amorphous InGaZnO4 with a low mass density of 5.24 g cm⁻³, O atom (bonded to 1 In and 2 Ga at 1.87 to 2.20 Å), quenched, defect-free, sample ID 8 by LAK on r2SCAN geometries (remark: such values missed their lab check; a learned potential made the glass) -> oxygen-17 quadrupolar coupling C_Q 5.95 MHz